Simulation summary

crystal, space group, functional, heat of formation [eV per atom]
InGa4AlN6, P3, PET-OMAD-S (machine-learned potential), -0.6